Simulation summary

DFT-r2SCAN gives UIr3B2 in P6/mmm (remark: the magnetic order is undecided) a magnetic moment per atom of 0.00 μB/atom.
r²SCAN+rVV10 predicts that hexagonal Rb3Bi has a magnetic moment per atom of 0.00 μB/atom.
r²SCAN+rVV10 gives Cs2Zr3O7 in P-42_1m a magnetic moment per atom of 0.00 μB/atom.
HSE06+D3 predicts that Pb3Se2Br2 in R-3m has a magnetic moment per atom of 0.00 μB/atom.
DFT-r2SCAN predicts that MgHg2ZnS4 in Pmn2_1 has a magnetic moment per atom of 0.00 μB/atom.
r²SCAN+rVV10 predicts that NaAlSeS in Cc has a magnetic moment per atom of 0.00 μB/atom.
DFT-r2SCAN gives Ni7Cu2Be3Si2 in R-3m a magnetic moment per atom of 0.00 μB/atom.
optB86b-vdW gives Pd3W4Se4S10 in C2 a magnetic moment per atom of 0.00 μB/atom.